First-principles data

With GGA-PBEsol, we obtain for hexagonal InBr2I [P6_3/mmc] (remark: doubtful: two programs disagree under PBEsol) a computed Eg of 0.79 eV.